First-principles data

When the strontium vanadium aluminum sulfide SrVAlS$_4$ [P4/nbm] is calculated with PET-OMat-S (machine-learned potential), the VRH shear modulus G is 13.14 GPa, the VRH Young's modulus is 34.72 GPa, the elastic tensor component C$_{11}$ is 49.46 GPa, the elastic tensor component C$_{12}$ is 20.15 GPa, the elastic tensor component C$_{13}$ is 17.84 GPa and the elastic tensor component C$_{33}$ is 87.86 GPa.
When Zn$_{\mathrm{S}}^{0}$ (next to 3 Al and 1 Zn) in zinc aluminum sulfide ZnAl$_5$S$_8$ [I$\bar{4}$m2] (28 atoms per supercell, pure elements as reference) is calculated with r²SCAN+D4 (remark: doubtful: it includes the strain energy of another functional's geometry), the formation energy is 4.61 eV.
We ran HSEsol on eta-Mn$_3$N$_2$(110) surface (d$_{slab}$ = 5.9 Å) (remark: not the ground state) and found that its calculated energy band gap is 0.00 eV.
When a (001) slab of lanthanum iridium germanide LaIr$_4$Ge$_6$ [I$\bar{4}$2m] (d$_{slab}$ = 8.9 Å) is calculated with DFT-HSE06, the work function Φ is 4.73 eV.
We ran rev-vdW-DF2 on the thallium silver aluminum fluoride TlAg$_3$Al$_2$F$_{10}$ [Pmm2] and found that its calculated energy band gap is 2.13 eV.
When a slab model of the (001) surface of magnesium arsenide MgAs$_2$ (approximately 8 Å thick, with P on the outermost As sites) is calculated with optB88-vdW, the calculated lowest direct band-gap energy E$_{dir}$ is 1.240 eV.
We ran MS-B86bl on V$_{\mathrm{Se}}^{0}$ (next to 3 Ni) in a sheet of iridium nickel selenide IrNi$_3$Se$_8$ (36 atoms per supercell) and found that its D(E) averaged from about 0.4 eV below to about 0.4 eV above E$_F$ is 0.476 states/eV per atom.
When Bi$_{\mathrm{S}}$ (site 8 of 8) in magnesium zinc sulfide MgZn$_3$S$_4$ [P3m1] (12.5% Bi substitution) is calculated with r²SCAN+D4, the calculated HOMO-LUMO energy gap ΔE$_{HL}$ is 0.000 eV.
We ran optB88-vdW on CaY$_2$Au$_3$ intermetallic [P4/mmm] and found that its D(E) averaged from about 0.4 eV below to about 0.4 eV above E$_F$ is 0.628 states/eV per atom.
When Mo$_{\mathrm{S}}^{0}$ (next to 1 Re and 2 Ti) in a sheet of titanium molybdenum rhenium sulfide TiMoReS$_6$ (27 atoms per supercell) is calculated with DFT-HSE06 (remark: doubtful), the work function Φ is 4.91 eV.
We ran r²SCAN+D3(BJ) on Se$_{\mathrm{Mo}}^{0}$ in titanium molybdenum selenide TiMoSe$_4$ [Cm] (36 atoms per supercell) and found that its average nearest-neighbor outward relaxation at the defect site is 0.054 Å and its maximum displacement of a host atom from its unrelaxed position is 0.416 Å.
We ran DFT-HSE06 on Au substituting for Pd in Hf2PdAg3 [P4mm] (1 in 4) and found that its D(E) averaged from about 0.4 eV below to about 0.4 eV above E$_F$ is 0.286 states/eV per atom.
When a 2D form of Hf$_2$Zr$_2$S$_7$Se [Cm] (1L) is calculated with PET-OMAD-S+D3(BJ) (machine-learned potential), the formation energy is -1.50 eV atom⁻¹.
When La$_8$Sb$_5$Te [I$\bar{4}$] is calculated with r²SCAN+SOC, the D(E) averaged from about 0.4 eV below to about 0.4 eV above E$_F$ is 0.917 states/eV per atom.
We ran DFT (LDA) on the lithium lead cadmium telluride LiPb$_5$Cd$_2$Te$_8$ [P1] (dopants far apart) (remark: doubtful: it includes the strain energy of another functional's geometry) and found that its defect–defect interaction energy (negative if attractive) is -0.043 eV.
Measurements on TiSi2 (Fddd) find a work function of 4 eV. When C54 TiSi$_2$(110) surface (d$_{slab}$ = 8.2 Å) is calculated with DFT-r2SCAN, the work function Φ is 3.99 eV.
When the (11-20) surface of Nb3WC4 [R-3m] (6.3 Å film) is calculated with r²SCAN+SOC (remark: doubtful), the D(E) averaged from about 0.2 eV below to about 0.2 eV above E$_F$ is 0.475 states/eV per atom.
When Ta4W5 [P-3m1] is calculated with DFT-PBEsol, the softest optical mode frequency at q = 0 (negative if unstable) is 105.4 cm^-1.
We ran DFT-PBEsol on V$_{\mathrm{Se}}^{0}$ (site 1 of 4) in a sheet of zirconium tantalum selenide Zr$_3$TaSe$_8$ (36 atoms per supercell, pure elements as reference) and found that its formation energy is 2.31 eV.
When He$_{\mathrm{i}}^{0}$ in Fe$_{15}$Co intermetallic [Pm$\bar{3}$m] (32 atoms per supercell) is calculated with DFT-r2SCAN, the D(E) averaged from about 0.4 eV below to about 0.4 eV above E$_F$ is 0.630 states/eV per atom, the electron spin polarization in an energy window around E$_F$ is -55.65 %, the net μ$_{spin}$ per cell is 82.5 μ_B and the largest atomic spin magnetic moment is 2.821 μ_B.
When Zr substituting for Am in RbAmCO5 [P63/mmc] (16.7% Zr) is calculated with DFT-PBEsol, the a-axis lattice constant is 5.027 Å, the length of lattice vector c is 11.14 Å, the ⟨d⟩ from the doped site to its 2 NNs is 1.935 Å and the change in average atomic volume is 1.251 %.
We ran PET-OMat-S (machine-learned potential) on SrAgAuSiTe$_3$Se [P1] (remark: doubtful: the cell and its end members may not have kept one structure) and found that its enthalpy of mixing ΔH$_{mix}$ from the P1 end members SrAg$_2$SiTe$_3$Se and SrAu$_2$SiTe$_3$Se is -2.136 meV/atom.
We ran DFT-PBEsol on a slab model of the (001) surface of Ca$_4$PtAu intermetallic (thickness: approx. 11 Å, indexing: ordered cell, substitution: Sr for outermost Ca) and found that its calculated energy band gap is 0.00 eV.
When a (110) slab of V$_2$MoFe intermetallic [Fm$\bar{3}$m] (d$_{slab}$ = 8.3 Å) is calculated with DFT-HSE06 (remark: doubtful: it includes the strain energy of another functional's geometry), the surface energy is 3.31 J/m2.